Relaxed structures from a DFT study of Cu on In's site at the P core of the Lomer edge dislocation in InP (F-43m)

They can include metastable forms and reference structures, such as a clean host or a free molecule. Learned potentials proposed many of the starting structures, and made any amorphous part.

The defect in the dipole's cell (CuIn279P280, charge -2), relaxed in r2SCAN:
560
Lattice="20.6708 -20.9767 -2.0937 20.6722 20.9767 2.0832 0 0 16.707" pbc="T T T"
In 20.707 -18.75 -0.015
P 18.765 -17.163 0.003
P 22.873 -17.246 -0.006
In 21.27 -12.761 -0.003
In 25.402 -12.795 -0.006
In 17.206 -12.655 -0.007
In 13.136 -12.455 -0.008
P 27.559 -11.341 -0.007
P 19.281 -11.2 -0.004
P 23.355 -11.249 -0.005
P 11.028 -11.093 -0.003
P 15.234 -11.095 -0.004
In 8.951 -6.913 -0.002
In 13.095 -6.913 -0.004
In 17.191 -6.829 -0.004
In 21.205 -6.736 -0.006
In 25.37 -6.724 -0.007
In 29.603 -6.634 -0.007
In 33.793 -6.631 -0.008
P 11.023 -5.531 -0.003
P 6.932 -5.43 -0.002
P 15.113 -5.429 -0.004
P 19.128 -5.223 -0.005
P 23.24 -5.221 -0.006
P 27.423 -5.169 -0.007
P 35.954 -5.166 -0.009
P 31.689 -5.053 -0.008
In 9.653 -1.222 -0.003
In 12.392 -1.221 -0.003
Cu 33.791 -0.93 -0.008
In 1.564 -0.753 -0.001
In 5.724 -0.841 -0.002
In 16.321 -0.84 -0.004
In 20.481 -0.759 -0.005
In 24.699 -0.727 -0.006
In 38.624 -0.657 -0.01
In 29.016 -0.634 -0.008
P 33.962 -2.048 1.949
In 36.025 -3.593 2.049
In 37.344 2.267 1.995
In 33.5 2.637 1.976
P 20.215 -20.199 2.073
In 23.126 -15.776 2.083
In 19.014 -15.725 2.091
P 25.285 -14.303 2.083
P 21.122 -14.23 2.089
P 17.109 -14.083 2.083
In 19.297 -9.754 2.083
In 27.556 -9.789 2.081
In 11.025 -9.691 2.084
In 15.219 -9.694 2.083
In 23.37 -9.749 2.084
P 8.925 -8.319 2.086
P 13.124 -8.318 2.085
P 17.273 -8.249 2.084
P 21.314 -8.215 2.083
P 25.457 -8.247 2.082
P 29.623 -8.202 2.08
In 11.022 -4.123 2.085
In 7.059 -4.011 2.086
In 14.982 -4.011 2.085
In 18.901 -3.759 2.083
In 23.025 -3.732 2.082
In 27.288 -3.646 2.078
In 31.776 -3.492 2.094
P 9.071 -2.574 2.085
P 12.973 -2.573 2.086
P 5.25 -2.277 2.086
P 16.79 -2.274 2.084
P 20.884 -2.216 2.082
P 25.053 -2.203 2.081
P 38.305 -2.193 2.059
P 29.385 -2.121 2.078
In 8.507 2.013 2.086
In 13.542 2.015 2.084
In 4.216 2.19 2.087
In 17.839 2.189 2.083
In 22.024 2.221 2.082
In 26.122 2.256 2.076
In 29.944 2.767 2.061
P 11.027 3.214 2.086
P 6.467 3.619 2.087
P 15.59 3.616 2.084
P 19.862 3.723 2.083
P 23.998 3.774 2.082
P 35.572 4.042 2.077
P 27.829 4.078 2.08
P 31.766 4.43 2.064
In 8.95 8.019 2.086
In 13.104 8.02 2.085
In 17.321 8.183 2.084
In 21.456 8.212 2.083
In 25.513 8.336 2.082
In 29.596 8.522 2.079
P 11.026 9.613 2.086
P 15.164 9.636 2.085
P 19.371 9.723 2.084
P 23.437 9.781 2.082
P 27.495 9.878 2.081
In 25.524 14.149 2.081
In 21.502 14.25 2.083
In 17.336 14.265 2.084
P 19.468 15.76 2.083
P 23.587 15.752 2.082
P 35.958 -5.152 4.147
In 34.384 -0.685 4.081
In 38.655 -0.721 4.142
P 36.667 0.858 4.122
In 35.683 5.484 4.146
In 31.716 5.794 4.142
In 20.685 -18.761 4.163
P 22.852 -17.254 4.169
P 18.717 -17.203 4.168
In 21.267 -12.763 4.177
In 25.399 -12.797 4.171
In 17.203 -12.651 4.169
In 13.134 -12.453 4.17
P 23.352 -11.251 4.173
P 27.556 -11.343 4.17
P 19.279 -11.199 4.172
P 11.027 -11.092 4.173
P 15.231 -11.094 4.173
In 8.95 -6.913 4.174
In 13.094 -6.913 4.173
In 17.19 -6.828 4.172
In 21.204 -6.736 4.171
In 25.368 -6.724 4.169
In 29.592 -6.648 4.172
In 33.806 -6.638 4.171
P 11.022 -5.531 4.174
P 6.932 -5.43 4.175
P 15.112 -5.429 4.173
P 19.127 -5.222 4.172
P 23.24 -5.22 4.17
P 27.422 -5.168 4.167
P 31.687 -5.072 4.172
In 9.65 -1.221 4.173
In 12.39 -1.22 4.173
In 1.547 -0.757 4.17
In 5.714 -0.841 4.174
In 16.322 -0.84 4.172
In 20.483 -0.76 4.17
In 24.7 -0.728 4.167
In 28.993 -0.646 4.155
P 7.933 0.621 4.173
P 14.109 0.622 4.173
P 3.747 0.743 4.173
P 18.294 0.742 4.171
P 22.491 0.773 4.17
P 26.71 0.834 4.168
P 30.584 1.387 4.161
P 32.816 1.375 4.159
In 11.026 4.811 4.174
In 6.657 5.111 4.176
In 15.395 5.111 4.173
In 19.598 5.2 4.171
In 23.722 5.239 4.17
In 27.708 5.509 4.166
P 8.925 6.45 4.175
P 13.128 6.449 4.173
P 17.44 6.671 4.172
P 21.611 6.734 4.171
P 25.607 6.901 4.17
P 29.613 7.123 4.161
P 33.804 7.136 4.167
In 11.027 11.181 4.175
In 15.165 11.193 4.173
In 19.346 11.23 4.172
In 23.418 11.231 4.17
In 27.502 11.283 4.169
P 17.261 12.731 4.171
P 25.448 12.725 4.17
P 13.094 12.776 4.174
P 21.4 12.765 4.171
In 23.805 17.219 4.171
In 19.66 17.265 4.165
P 21.824 18.76 4.167
In 36.107 -3.656 6.246
P 38.325 -2.194 6.247
P 34.019 -2.102 6.241
In 37.267 2.235 6.223
In 33.476 2.748 6.24
In 29.928 2.759 6.249
In 29.598 8.518 6.249
P 20.217 -20.201 6.26
In 23.116 -15.782 6.259
In 18.994 -15.749 6.26
P 25.277 -14.308 6.258
P 21.105 -14.245 6.259
P 17.115 -14.077 6.261
In 19.294 -9.753 6.261
In 27.554 -9.793 6.259
In 11.023 -9.692 6.263
In 15.218 -9.692 6.261
In 23.371 -9.747 6.259
P 8.924 -8.32 6.263
P 13.122 -8.319 6.262
P 17.271 -8.248 6.261
P 21.313 -8.215 6.26
P 25.458 -8.246 6.258
P 29.622 -8.207 6.26
In 11.022 -4.122 6.262
In 7.06 -4.011 6.262
In 14.981 -4.01 6.262
In 18.902 -3.758 6.26
In 23.026 -3.732 6.258
In 27.282 -3.653 6.255
In 31.72 -3.512 6.252
P 9.071 -2.573 6.262
P 12.972 -2.571 6.262
P 5.251 -2.276 6.263
P 16.791 -2.273 6.261
P 20.886 -2.215 6.259
P 25.055 -2.202 6.258
P 29.379 -2.111 6.255
In 8.498 2.012 6.262
In 13.54 2.015 6.261
In 4.201 2.187 6.262
In 17.838 2.188 6.26
In 22.021 2.219 6.259
In 26.115 2.254 6.255
P 11.023 3.213 6.262
P 6.456 3.616 6.262
P 15.588 3.616 6.261
P 19.861 3.723 6.26
P 23.994 3.773 6.259
P 27.819 4.077 6.257
P 35.577 4.075 6.254
P 31.703 4.473 6.253
In 8.948 8.017 6.263
In 13.104 8.018 6.262
In 17.322 8.182 6.26
In 21.456 8.211 6.259
In 25.513 8.335 6.258
P 11.025 9.61 6.262
P 15.165 9.634 6.261
P 19.371 9.722 6.26
P 23.437 9.781 6.259
P 27.497 9.875 6.255
In 25.525 14.148 6.259
In 17.338 14.267 6.254
In 21.502 14.25 6.258
P 19.469 15.764 6.254
P 23.588 15.751 6.259
P 22.852 -17.254 8.348
In 21.266 -12.764 8.342
In 25.397 -12.799 8.345
P 23.351 -11.251 8.344
P 27.555 -11.346 8.345
P 19.279 -11.199 8.349
P 15.231 -11.094 8.349
In 13.094 -6.913 8.35
In 17.19 -6.828 8.35
In 21.205 -6.735 8.348
In 25.369 -6.725 8.347
In 29.594 -6.647 8.346
In 33.807 -6.647 8.345
P 15.112 -5.428 8.35
P 19.128 -5.222 8.348
P 23.242 -5.22 8.347
P 27.424 -5.167 8.346
P 35.967 -5.167 8.344
P 31.697 -5.06 8.345
In 16.322 -0.84 8.349
In 20.484 -0.76 8.348
In 24.7 -0.73 8.347
In 34.415 -0.653 8.345
In 38.676 -0.731 8.343
In 28.989 -0.646 8.346
P 14.109 0.622 8.35
P 18.294 0.742 8.348
P 22.491 0.773 8.348
P 26.71 0.834 8.347
P 36.675 0.843 8.344
P 30.583 1.386 8.346
P 32.816 1.383 8.346
In 15.394 5.11 8.349
In 19.597 5.199 8.348
In 23.72 5.239 8.348
In 27.706 5.508 8.346
In 35.691 5.499 8.345
In 31.703 5.819 8.346
P 13.127 6.447 8.35
P 17.439 6.67 8.349
P 21.609 6.734 8.348
P 25.605 6.901 8.347
P 29.598 7.137 8.346
P 33.803 7.139 8.345
In 19.348 11.23 8.347
In 23.418 11.231 8.347
In 27.505 11.278 8.347
P 17.262 12.733 8.344
P 25.451 12.722 8.347
P 21.401 12.767 8.347
In 23.808 17.22 8.346
In 19.68 17.253 8.344
P 21.826 18.763 8.345
In 20.685 -18.761 8.356
P 18.717 -17.203 8.351
In 17.203 -12.651 8.354
In 13.134 -12.453 8.354
P 11.026 -11.093 8.351
In 8.95 -6.913 8.351
P 11.022 -5.531 8.35
P 6.932 -5.43 8.351
In 9.65 -1.22 8.35
In 12.39 -1.22 8.351
In 1.55 -0.759 8.353
In 5.714 -0.841 8.352
P 7.932 0.62 8.351
P 3.745 0.742 8.352
In 11.024 4.81 8.35
In 6.651 5.109 8.351
P 8.921 6.447 8.351
In 11.028 11.176 8.351
In 15.169 11.188 8.35
P 13.097 12.771 8.35
P 20.216 -20.199 10.446
In 23.125 -15.777 10.435
In 19.013 -15.725 10.429
P 25.284 -14.304 10.434
P 21.122 -14.23 10.43
P 17.108 -14.084 10.439
In 19.297 -9.754 10.437
In 27.554 -9.793 10.432
In 11.025 -9.69 10.44
In 15.219 -9.693 10.439
In 23.37 -9.75 10.433
P 8.925 -8.319 10.44
P 13.124 -8.318 10.438
P 17.273 -8.249 10.437
P 21.314 -8.215 10.436
P 25.457 -8.248 10.434
P 29.622 -8.208 10.432
In 11.022 -4.123 10.439
In 7.06 -4.011 10.439
In 14.981 -4.011 10.438
In 18.902 -3.759 10.437
In 23.026 -3.732 10.436
In 27.282 -3.654 10.438
In 36.107 -3.656 10.442
In 31.72 -3.512 10.439
P 9.071 -2.573 10.439
P 12.972 -2.572 10.439
P 5.251 -2.276 10.441
P 16.791 -2.274 10.437
P 20.886 -2.215 10.437
P 25.055 -2.202 10.437
P 38.325 -2.194 10.44
P 29.379 -2.111 10.438
P 34.02 -2.102 10.448
In 8.498 2.012 10.44
In 13.54 2.015 10.438
In 4.201 2.187 10.443
In 17.838 2.188 10.437
In 22.021 2.219 10.437
In 26.115 2.254 10.439
In 29.927 2.759 10.442
P 11.023 3.213 10.439
P 6.455 3.616 10.44
P 15.588 3.616 10.438
P 19.861 3.723 10.437
P 23.994 3.773 10.436
P 27.818 4.077 10.435
P 35.576 4.075 10.437
P 31.703 4.473 10.438
In 8.948 8.015 10.439
In 13.105 8.016 10.438
In 17.323 8.181 10.437
In 21.456 8.212 10.436
In 25.513 8.336 10.435
In 29.597 8.518 10.443
P 11.025 9.608 10.439
P 15.166 9.632 10.438
P 19.37 9.724 10.437
P 23.437 9.782 10.435
P 27.496 9.875 10.437
In 25.525 14.149 10.434
In 21.505 14.249 10.436
In 17.35 14.252 10.438
P 19.472 15.764 10.437
P 23.588 15.753 10.435
In 37.267 2.235 10.464
In 33.475 2.747 10.451
In 20.706 -18.75 12.535
P 18.765 -17.163 12.517
P 22.873 -17.246 12.524
In 21.27 -12.761 12.522
In 25.402 -12.795 12.523
In 17.206 -12.655 12.529
In 13.136 -12.455 12.531
P 27.559 -11.342 12.523
P 19.281 -11.2 12.525
P 23.355 -11.249 12.522
P 11.028 -11.093 12.528
P 15.234 -11.095 12.526
In 8.951 -6.913 12.528
In 13.095 -6.913 12.527
In 17.191 -6.829 12.526
In 21.205 -6.736 12.525
In 25.368 -6.726 12.523
In 29.592 -6.649 12.52
In 33.806 -6.638 12.519
P 11.023 -5.531 12.527
P 6.932 -5.43 12.528
P 15.113 -5.429 12.526
P 19.128 -5.223 12.525
P 23.24 -5.221 12.524
P 27.422 -5.169 12.525
P 35.958 -5.152 12.542
P 31.688 -5.072 12.519
In 9.65 -1.221 12.527
In 12.39 -1.22 12.528
In 1.547 -0.757 12.536
In 5.714 -0.841 12.53
In 16.322 -0.84 12.526
In 20.483 -0.76 12.526
In 24.701 -0.729 12.527
In 38.655 -0.721 12.545
In 28.994 -0.647 12.537
P 7.933 0.621 12.529
P 14.109 0.622 12.526
P 3.747 0.743 12.532
P 18.294 0.742 12.525
P 22.491 0.773 12.525
P 26.71 0.834 12.526
P 30.584 1.387 12.531
P 32.815 1.373 12.532
In 11.026 4.81 12.527
In 6.656 5.111 12.528
In 15.395 5.11 12.526
In 19.598 5.199 12.525
In 23.722 5.239 12.525
In 27.707 5.509 12.526
In 35.683 5.483 12.546
In 31.716 5.794 12.549
P 8.925 6.448 12.527
P 13.129 6.448 12.527
P 17.44 6.67 12.526
P 21.611 6.734 12.524
P 25.607 6.902 12.523
P 29.613 7.123 12.53
P 33.804 7.136 12.524
In 11.028 11.176 12.526
In 15.169 11.188 12.526
In 19.348 11.23 12.527
In 23.418 11.231 12.524
In 27.502 11.283 12.524
P 17.262 12.733 12.531
P 25.448 12.726 12.523
P 13.097 12.771 12.527
P 21.4 12.767 12.525
In 23.808 17.219 12.525
In 19.68 17.252 12.53
P 21.826 18.762 12.527
In 34.385 -0.686 12.61
P 36.667 0.858 12.566
P 20.244 -20.197 14.613
In 23.131 -15.774 14.613
In 19.023 -15.721 14.614
P 25.29 -14.301 14.612
P 21.13 -14.225 14.613
P 17.109 -14.086 14.614
In 19.297 -9.755 14.614
In 27.557 -9.789 14.612
In 11.025 -9.69 14.616
In 15.22 -9.695 14.615
In 23.371 -9.75 14.612
P 8.925 -8.319 14.616
P 13.125 -8.319 14.615
P 17.273 -8.25 14.614
P 21.315 -8.215 14.613
P 25.458 -8.247 14.612
P 29.624 -8.202 14.612
In 11.022 -4.123 14.616
In 7.059 -4.011 14.616
In 14.982 -4.011 14.615
In 18.901 -3.759 14.614
In 23.025 -3.732 14.613
In 27.288 -3.647 14.614
In 36.026 -3.594 14.639
In 31.777 -3.492 14.597
P 9.071 -2.574 14.616
P 12.973 -2.573 14.615
P 5.25 -2.277 14.618
P 16.791 -2.274 14.614
P 20.884 -2.216 14.614
P 25.053 -2.203 14.613
P 38.305 -2.193 14.628
P 29.385 -2.122 14.614
In 8.507 2.013 14.616
In 13.542 2.015 14.615
In 4.215 2.19 14.619
In 17.839 2.188 14.614
In 22.024 2.221 14.614
In 26.122 2.255 14.618
In 29.942 2.767 14.631
P 11.027 3.214 14.616
P 6.467 3.619 14.617
P 15.59 3.616 14.615
P 19.862 3.723 14.614
P 23.997 3.774 14.613
P 35.569 4.04 14.614
P 27.827 4.078 14.612
P 31.764 4.43 14.627
In 8.95 8.017 14.615
In 13.105 8.018 14.615
In 17.322 8.182 14.614
In 21.456 8.211 14.613
In 25.513 8.336 14.612
In 29.596 8.522 14.613
P 11.026 9.611 14.616
P 15.165 9.634 14.615
P 19.371 9.722 14.614
P 23.437 9.782 14.612
P 27.495 9.878 14.612
In 25.525 14.149 14.612
In 21.502 14.25 14.615
In 17.338 14.266 14.621
P 19.469 15.764 14.619
P 23.587 15.752 14.613
P 33.964 -2.048 14.743
In 37.343 2.267 14.693
In 33.496 2.634 14.715
P 7.94 0.622 16.705
P 14.109 0.622 16.703
P 3.763 0.745 16.706
P 18.293 0.742 16.702
P 22.488 0.774 16.701
P 26.708 0.83 16.701
P 36.655 0.885 16.697
P 32.839 1.133 16.7
P 30.603 1.378 16.699
In 11.028 4.812 16.704
In 6.66 5.112 16.705
In 15.395 5.111 16.703
In 19.598 5.2 16.702
In 23.721 5.239 16.701
In 27.706 5.51 16.7
In 35.686 5.473 16.699
In 31.707 5.802 16.699
P 13.129 6.449 16.704
P 8.927 6.45 16.705
P 17.44 6.671 16.703
P 21.61 6.734 16.702
P 25.605 6.902 16.7
P 29.607 7.129 16.699
P 33.807 7.132 16.698
In 11.028 11.181 16.703
In 15.165 11.193 16.703
In 19.346 11.23 16.702
In 23.418 11.231 16.701
In 27.503 11.283 16.7
P 17.261 12.731 16.704
P 25.448 12.725 16.7
P 13.094 12.776 16.703
P 21.401 12.765 16.702
In 23.804 17.22 16.701
In 19.66 17.265 16.709
P 21.824 18.76 16.705
